{"compound": "CuFeCl6", "space_group": "P2/c", "method": "r2SCAN+U", "V/N [Å³/atom]": 29.6}
{"compound": "CaNb4Fe8", "space_group": "No. 191", "method": "r2SCAN", "V/N [Å³/atom]": 14.8}
{"compound": "FeGa2", "space_group": "Fddd", "method": "PBE", "V/N [Å³/atom]": 13.6}
{"compound": "LiPd4Cd3", "space_group": "No. 123", "system": "non-spin-polarized", "method": "r2SCAN", "V/N [Å³/atom]": 16.0}